DFT results

RPBE//rev-vdW-DF2 predicts that the elementary step H<sub>2</sub>* → 2H* on Ir(111) in the presence of 2.9 PF<sub>3</sub>* per nm² (supercell area of 1.03 nm²) (remark: a stray imaginary mode, so a lower structure may lie near; the saddle is mainly another motion than the bond's breaking) has an activation barrier from the adsorbed reactant of 0.28 eV, a reverse activation barrier from the separately adsorbed products of 0.93 eV and an energy of the transition state relative to the gas-phase reactant of 0.24 eV. LAK on r2SCAN geometries predicts that a Zn atom (bonded to 3 O; to 4 O without the defect; 3.50 Å from the defect) at an O vacancy with one H 2.1 Å away (charge -1; as H on metal; the missing O was bonded to 2 In and 1 Ga; the metals nearest to the vacant site are Ga at 1.5 Å, In at 1.7 Å, In at 2.3 Å, Ga at 3.8 Å and In at 3.9 Å) in amorphous In-Ga-Zn-O (In:Ga:Zn = 2:1:1) (remark: such values missed their lab check; a learned potential made the glass; metals trap two of the electrons, and in HSE06 such forms are almost never as stable as charge +1) has a quadrupole coupling C_Q of ⁶⁷Zn of 49.1 MHz.